{"compound": "L12 NbRu3", "space_group": "Pm-3m", "system": "monocrystalline, zero surface specularity, mean over crystallographic orientations", "method": "r2SCAN + a Boltzmann size-effect model", "remark": "not checked against measurements; its bulk resistivity comes from a calculation that missed its lab check", "resistivity of a 5 nm wide square wire at 295 K [μΩ cm]": 23.1, "resistivity of a 10 nm wide square wire at 295 K [μΩ cm]": 17.9, "resistivity of a 20 nm wide square wire at 295 K [μΩ cm]": 15.3, "resistivity of a 50 nm wide square wire at 295 K [μΩ cm]": 13.8}
{"compound": "ThCr2Si2-type YIr2Si2", "system": "(101) single crystal, in-plane transport perpendicular to [010], fully diffuse surface scattering (p = 0)", "method": "r2SCAN + a Boltzmann size-effect model", "remark": "not checked against measurements; its bulk resistivity comes from a calculation that missed its lab check", "resistivity of a 5 nm wide square wire at 295 K [μΩ cm]": 36.6, "resistivity of a 10 nm wide square wire at 295 K [μΩ cm]": 24.7, "resistivity of a 20 nm wide square wire at 295 K [μΩ cm]": 18.7}
{"compound": "CsCl-type ScRu", "system": "(110) single crystal, in-plane transport perpendicular to [001], fully diffuse surface scattering (p = 0)", "method": "r2SCAN + a Boltzmann size-effect model", "remark": "not checked against measurements; its bulk resistivity comes from a calculation that missed its lab check", "resistivity of a 5 nm wide square wire at 295 K [μΩ cm]": 21.3, "resistivity of a 10 nm wide square wire at 295 K [μΩ cm]": 14.0, "resistivity of a 20 nm wide square wire at 295 K [μΩ cm]": 10.2}
{"compound": "CaPt5", "space_group": "P6/mmm", "system": "(0001) top surface, current in that plane and perpendicular to [11-20], single crystal with fully diffuse surfaces", "method": "r2SCAN + a Boltzmann size-effect model", "remark": "not checked against measurements; its bulk resistivity comes from a calculation that missed its lab check", "resistivity of a 5 nm wide square wire at 295 K [μΩ cm]": 46.5, "resistivity of a 10 nm wide square wire at 295 K [μΩ cm]": 33.2, "resistivity of a 20 nm wide square wire at 295 K [μΩ cm]": 26.6}
{"compound": "theta-TaN", "space_group": "P-6m2", "system": "monocrystalline, zero surface specularity, mean over crystallographic orientations", "method": "r2SCAN + SOC + a Boltzmann size-effect model", "remark": "not checked against measurements; its bulk resistivity comes from a calculation that missed its lab check", "resistivity of a 5 nm wide square wire at 295 K [μΩ cm]": 1480, "resistivity of a 10 nm wide square wire at 295 K [μΩ cm]": 809, "resistivity of a 20 nm wide square wire at 295 K [μΩ cm]": 455, "resistivity of a 50 nm wide square wire at 295 K [μΩ cm]": 223}
{"compound": "Ni2Si", "space_group": "Pnma", "system": "(011) surface orientation, [100] transport direction, no grain boundaries, purely diffuse surface scattering", "method": "r2SCAN + a Boltzmann size-effect model", "remark": "not checked against measurements; its bulk resistivity comes from a calculation that missed its lab check", "resistivity of a 5 nm wide square wire at 295 K [μΩ cm]": 35.2, "resistivity of a 10 nm wide square wire at 295 K [μΩ cm]": 26.5, "resistivity of a 20 nm wide square wire at 295 K [μΩ cm]": 21.9}
{"compound": "Cu2Al3", "space_group": "P-3m1", "system": "monocrystalline, zero surface specularity, mean over crystallographic orientations", "method": "RPBE + a Boltzmann size-effect model", "remark": "not checked against measurements; its bulk resistivity comes from a calculation that missed its lab check", "resistivity of a 5 nm wide square wire at 295 K [μΩ cm]": 34.0, "resistivity of a 10 nm wide square wire at 295 K [μΩ cm]": 21.4, "resistivity of a 20 nm wide square wire at 295 K [μΩ cm]": 14.9, "resistivity of a 50 nm wide square wire at 295 K [μΩ cm]": 11.0}
{"compound": "LuPd2Si2", "space_group": "I4/mmm", "system": "(111) single crystal, in-plane transport perpendicular to [1-10], fully diffuse surface scattering (p = 0)", "method": "r2SCAN + a Boltzmann size-effect model", "remark": "not checked against measurements; its bulk resistivity comes from a calculation that missed its lab check", "resistivity of a 5 nm wide square wire at 295 K [μΩ cm]": 23.0, "resistivity of a 10 nm wide square wire at 295 K [μΩ cm]": 16.5, "resistivity of a 20 nm wide square wire at 295 K [μΩ cm]": 13.3}
{"compound": "orthorhombic ScRuSi", "system": "(001) single crystal, in-plane transport perpendicular to [010], fully diffuse surface scattering (p = 0)", "method": "r2SCAN + a Boltzmann size-effect model", "remark": "not checked against measurements; its bulk resistivity comes from a calculation that missed its lab check", "resistivity of a 5 nm wide square wire at 295 K [μΩ cm]": 186, "resistivity of a 10 nm wide square wire at 295 K [μΩ cm]": 158, "resistivity of a 20 nm wide square wire at 295 K [μΩ cm]": 144}
{"compound": "orthorhombic Ni3Sb", "system": "(101)-oriented top face, current lying in the (101) plane and normal to [010], single-crystalline, specularity p = 0, a axis shorter than b", "method": "r2SCAN + a Boltzmann size-effect model", "remark": "not checked against measurements; its bulk resistivity comes from a calculation that missed its lab check", "resistivity of a 5 nm wide square wire at 295 K [μΩ cm]": 26.2, "resistivity of a 10 nm wide square wire at 295 K [μΩ cm]": 18.0, "resistivity of a 20 nm wide square wire at 295 K [μΩ cm]": 13.9}
{"compound": "B19 MoIr", "space_group": "Pmma", "system": "(100) top surface, current in that plane and perpendicular to [010], single crystal with fully diffuse surfaces", "method": "r2SCAN + a Boltzmann size-effect model", "remark": "not checked against measurements; its bulk resistivity comes from a calculation that missed its lab check; the phonons aren't converged", "resistivity of a 5 nm wide square wire at 295 K [μΩ cm]": 28.8, "resistivity of a 10 nm wide square wire at 295 K [μΩ cm]": 19.6, "resistivity of a 20 nm wide square wire at 295 K [μΩ cm]": 15.2}
{"compound": "L12 Al3Zr", "space_group": "Pm-3m", "system": "(110) top surface, current along [001], single crystal with fully diffuse surfaces", "method": "r2SCAN + a Boltzmann size-effect model", "remark": "not checked against measurements; its bulk resistivity comes from a calculation that missed its lab check", "resistivity of a 5 nm wide square wire at 295 K [μΩ cm]": 29.2, "resistivity of a 10 nm wide square wire at 295 K [μΩ cm]": 19.5, "resistivity of a 20 nm wide square wire at 295 K [μΩ cm]": 14.5}
{"compound": "YNi4Si", "space_group": "Cmmm", "system": "upper face (100), I along [001], single grain, diffuse surfaces (p = 0), lattice parameters with a less than b", "method": "r2SCAN + a Boltzmann size-effect model", "remark": "not checked against measurements; its bulk resistivity comes from a calculation that missed its lab check", "resistivity of a 5 nm wide square wire at 295 K [μΩ cm]": 34.5, "resistivity of a 10 nm wide square wire at 295 K [μΩ cm]": 24.6, "resistivity of a 20 nm wide square wire at 295 K [μΩ cm]": 19.6}
{"compound": "Zr2Si", "space_group": "I4/mcm", "system": "monocrystalline, zero surface specularity, mean over crystallographic orientations", "method": "r2SCAN + SOC + a Boltzmann size-effect model", "remark": "not checked against measurements; its bulk resistivity comes from a calculation that missed its lab check", "resistivity of a 5 nm wide square wire at 295 K [μΩ cm]": 72.8, "resistivity of a 10 nm wide square wire at 295 K [μΩ cm]": 48.6, "resistivity of a 20 nm wide square wire at 295 K [μΩ cm]": 36.3, "resistivity of a 50 nm wide square wire at 295 K [μΩ cm]": 29.2}
{"compound": "MgIn3", "space_group": "Pm-3m", "system": "monocrystalline, zero surface specularity, mean over crystallographic orientations", "method": "r2SCAN + a Boltzmann size-effect model", "remark": "not checked against measurements; its bulk resistivity comes from a calculation that missed its lab check", "resistivity of a 5 nm wide square wire at 295 K [μΩ cm]": 27.0, "resistivity of a 10 nm wide square wire at 295 K [μΩ cm]": 17.4, "resistivity of a 20 nm wide square wire at 295 K [μΩ cm]": 12.6, "resistivity of a 50 nm wide square wire at 295 K [μΩ cm]": 9.71}
{"compound": "CrB-type HfAl", "space_group": "Cmcm", "system": "(011) surface orientation, [100] transport direction, no grain boundaries, purely diffuse surface scattering", "method": "r2SCAN + a Boltzmann size-effect model", "remark": "not checked against measurements; its bulk resistivity comes from a calculation that missed its lab check", "resistivity of a 5 nm wide square wire at 295 K [μΩ cm]": 22.1, "resistivity of a 10 nm wide square wire at 295 K [μΩ cm]": 18.0, "resistivity of a 20 nm wide square wire at 295 K [μΩ cm]": 16.0}